Simulation summary

Compound, Space group, Theory, Remark, Net moment without 4f moments [μB per formula unit]
Cs₆HoS₄, P6₃mc, r2SCAN+rVV10, 4f levels left out, 0.00